DFT results

LDA predicts that Rb2Te5 (space group C2/m) has a computed smallest direct gap of 0.623 eV.
HSE06+D3(BJ) predicts that C2H8ClNOSn (space group #2) has a computed smallest direct gap of 4.889 eV.